Task: estimate the PBEsol+DMFT result for VSe5 in Cmcm.
Answer: largest lasting moment of a d shell in the paramagnet 1.234 μB and largest instantaneous moment of a d shell 1.981 μB

Task: estimate the PBEsol+DMFT result for Ge substituting for Mn (site 1 of 2) in Mn4CrSe8 in R-3m (1 in 8).
Answer: largest lasting moment of a d shell in the paramagnet 4.361 μB and largest instantaneous moment of a d shell 4.421 μB

Task: estimate the PBEsol+DMFT result for Ti4Cu2O in Fd-3m.
Answer: largest lasting moment of a d shell in the paramagnet 0.431 μB and largest instantaneous moment of a d shell 1.688 μB

Q: What does PBEsol+DMFT give for Ta3NbCo4P4 in Pm?
A: The largest lasting moment of a d shell in the paramagnet is 0.162 μB, the largest instantaneous moment of a d shell is 1.714 μB and the mass enhancement of the quasiparticles is 1.219.

Task: estimate the PBEsol+DMFT result for a neutral Fe vacancy in Nb2FeB2 in P4/mbm (30-atom cell).
Answer: largest lasting moment of a d shell in the paramagnet 1.463 μB and largest instantaneous moment of a d shell 2.125 μB

Q: What does PBEsol+DMFT give for LiTl2FeF6 in Fm-3m?
A: The largest lasting moment of a d shell in the paramagnet is 4.819 μB and the largest instantaneous moment of a d shell is 4.836 μB.

Task: estimate the PBEsol+DMFT result for TiNi3Al4 in I4/mmm.
Answer: largest lasting moment of a d shell in the paramagnet 0.451 μB, largest instantaneous moment of a d shell 1.700 μB and mass enhancement of the quasiparticles 1.398

Q: What does PBEsol+DMFT give for Sb_Ni in wolframite NiWO4 (1 of 4 replaced) (remark: not the ground state)?
A: The largest lasting moment of a d shell in the paramagnet is 1.867 μB and the largest instantaneous moment of a d shell is 1.909 μB.

Task: estimate the PBEsol+DMFT result for a (11-20)-oriented CrNbCN surface in R3m (t_film = 4.6 Å).
Answer: largest lasting moment of a d shell in the paramagnet 0.715 μB, largest instantaneous moment of a d shell 2.087 μB and mass enhancement of the quasiparticles 1.499

Task: estimate the PBEsol+DMFT result for V_O (q = 0) (site 3 of 3) in Ruddlesden-Popper Sr3Mn2O7 (supercell of 48 atoms) (remark: not the ground state).
Answer: largest lasting moment of a d shell in the paramagnet 3.623 μB and largest instantaneous moment of a d shell 3.763 μB

Q: What does PBEsol+DMFT give for CoPd2Cu3Sn2 in Pmmm?
A: The largest lasting moment of a d shell in the paramagnet is 0.929 μB, the largest instantaneous moment of a d shell is 1.572 μB and the mass enhancement of the quasiparticles is 1.961.

Q: What does PBEsol+DMFT give for L10 FePt?
A: The largest lasting moment of a d shell in the paramagnet is 2.661 μB and the largest instantaneous moment of a d shell is 2.867 μB.

Q: What does PBEsol+DMFT give for Ni3Cu3S8 in R-3m?
A: The largest lasting moment of a d shell in the paramagnet is 0.159 μB and the largest instantaneous moment of a d shell is 1.138 μB.

Task: estimate the PBEsol+DMFT result for V substituting for Hf (site 2 of 3) in Hf3ZrTaS10 in P3m1 (1 in 9).
Answer: largest lasting moment of a d shell in the paramagnet 1.913 μB and largest instantaneous moment of a d shell 2.310 μB

Q: What does PBEsol+DMFT give for MnAl in P4/mmm?
A: The largest lasting moment of a d shell in the paramagnet is 2.251 μB and the largest instantaneous moment of a d shell is 2.753 μB.

Q: What does PBEsol+DMFT give for a (100)-oriented CuBiO3 surface in Pnma (t_film = 9.9 Å)?
A: The largest lasting moment of a d shell in the paramagnet is 0.328 μB, the largest instantaneous moment of a d shell is 0.845 μB and the mass enhancement of the quasiparticles is 1.739.

Q: What does PBEsol+DMFT give for a (100)-oriented Ir2Ni8Zn surface in C2/m (t_film = 12.2 Å)?
A: The largest lasting moment of a d shell in the paramagnet is 0.380 μB, the largest instantaneous moment of a d shell is 1.049 μB and the mass enhancement of the quasiparticles is 1.770.

Q: What does PBEsol+DMFT give for 4H-NbSe2 in P-6m2?
A: The largest lasting moment of a d shell in the paramagnet is 0.286 μB and the largest instantaneous moment of a d shell is 1.714 μB.

Q: What does PBEsol+DMFT give for Pt4NiCu5 in C2/m?
A: The largest lasting moment of a d shell in the paramagnet is 0.403 μB, the largest instantaneous moment of a d shell is 1.040 μB and the mass enhancement of the quasiparticles is 1.334.

Q: What does PBEsol+DMFT give for Co2Pt2Ni5 in C2/m?
A: The largest lasting moment of a d shell in the paramagnet is 1.420 μB, the largest instantaneous moment of a d shell is 1.822 μB and the mass enhancement of the quasiparticles is 2.862.

Task: estimate the PBEsol+DMFT result for Zr3TiVN5 in Imm2 (remark: not the ground state).
Answer: largest lasting moment of a d shell in the paramagnet 2.316 μB and largest instantaneous moment of a d shell 2.637 μB

Task: estimate the PBEsol+DMFT result for Vac_Sn (q = 0) (next to 4 S and 2 Se) in VSn3S6Se2 in Cm (supercell of 24 atoms).
Answer: largest lasting moment of a d shell in the paramagnet 0.084 μB and largest instantaneous moment of a d shell 1.739 μB

Q: What does PBEsol+DMFT give for Nb substituting for Mg in AlB2-type MgB2 in P6/mmm (25% Nb)?
A: The largest lasting moment of a d shell in the paramagnet is 0.193 μB and the largest instantaneous moment of a d shell is 1.691 μB.

Q: What does PBEsol+DMFT give for Cr_Li (q = 0) in LiCrS2 in C2/m (supercell of 32 atoms)?
A: The largest lasting moment of a d shell in the paramagnet is 4.383 μB and the largest instantaneous moment of a d shell is 4.458 μB.

Task: estimate the PBEsol+DMFT result for a (10-11)-oriented Fe3Ge2 surface in R-3m (t_film = 8.3 Å).
Answer: largest lasting moment of a d shell in the paramagnet 2.081 μB and largest instantaneous moment of a d shell 2.460 μB

Q: What does PBEsol+DMFT give for Mn2Ge in P-62m?
A: The largest lasting moment of a d shell in the paramagnet is 2.993 μB and the largest instantaneous moment of a d shell is 3.274 μB.

Task: estimate the PBEsol+DMFT result for Co_Cu in chalcopyrite CuGaTe2 in I-42d (1 of 8 replaced).
Answer: largest lasting moment of a d shell in the paramagnet 1.897 μB and largest instantaneous moment of a d shell 1.981 μB

Task: estimate the PBEsol+DMFT result for the (0001) surface of CrCo3 in P63/mmc (7.8 Å film).
Answer: largest lasting moment of a d shell in the paramagnet 1.313 μB, largest instantaneous moment of a d shell 2.577 μB and mass enhancement of the quasiparticles 1.888

Task: estimate the PBEsol+DMFT result for In_Fe in edgarite (Nb3FeS6) in P6_322 (1 of 4 replaced) (remark: doubtful: the result may owe much to the strain of another method's geometry).
Answer: largest lasting moment of a d shell in the paramagnet 1.171 μB and largest instantaneous moment of a d shell 1.879 μB

Task: estimate the PBEsol+DMFT result for a (10-10)-oriented BaTiBi3 surface in P6_3/mmc (t_film = 6.5 Å).
Answer: largest lasting moment of a d shell in the paramagnet 0.271 μB, largest instantaneous moment of a d shell 1.589 μB and mass enhancement of the quasiparticles 1.113

Q: What does PBEsol+DMFT give for V substituting for Mn in MnCoGe in P63/mmc (25% V)?
A: The largest lasting moment of a d shell in the paramagnet is 2.873 μB and the largest instantaneous moment of a d shell is 3.183 μB.

Q: What does PBEsol+DMFT give for Mo_V (q = 0) (site 1 of 2) in V2ReMoS8 in Pmm2 (supercell of 24 atoms) (remark: doubtful: differences from other cells or methods may come from unequal k-meshes, smearings or other settings)?
A: The largest lasting moment of a d shell in the paramagnet is 0.085 μB and the largest instantaneous moment of a d shell is 1.776 μB.